Q: What does rev-vdW-DF2 give for CH substituting for Se in freestanding monolayer 2H-MoSe2 (remark: a carrier spreads over the cell; a lower bound, as the guest's own compounds aren't counted; not checked against measurements)?
A: The neutral formation energy, Mo-rich, with C from graphite and H from H2 gas is 1.35 eV and the neutral formation energy, Se-rich, with C from graphite and H from H2 gas is 2.27 eV.

Task: estimate the r2SCAN+rVV10 result for Ni_Te defect in a free-standing 2H-MoTe2 monolayer (remark: not checked against measurements).
Answer: formation energy when neutral (from fcc Ni and solid Te) 3.04 eV

Task: estimate the HSE06 hybrid DFT result for the C adatom defect in free-standing monolayer WS2 (2H phase) (remark: the same atoms are lower as another defect; not checked against measurements).
Answer: formation energy when neutral (from graphite) 6.17 eV

Q: What does r2SCAN+rVV10 give for Te_Se defect in a free-standing 2H-WSe2 monolayer (remark: a lower bound, as the guest's own compounds aren't counted; not checked against measurements)?
A: The E_form (neutral, W-rich, solid Te reservoir) is 0.07 eV and the E_form (neutral, Se-rich, solid Te reservoir) is 0.88 eV.